Calculated properties

r2SCAN+rVV10 predicts that the etch step (*Ge)2(*GeH)Ge(SH) + HBr(g) → (*Ge)2(*GeH)GeBr + H2S(g) (HBr replacing SH) on (2×1)-reconstructed Ge(100) surface with one SH/H pair on every dimer and all SH on the same side of the row (at the Ge whose 2.27 Å bond ruptures, initially bound to S at 2.27 Å and to Ge at 2.45, 2.46 and 2.51 Å, lateral cell area 1.28 nm²) (remark: its k-points omit Γ, so the gap may be too wide) has a lowest unoccupied level of the slab (after the step, with any gaseous product gone, relative to vacuum) of -4.09 eV.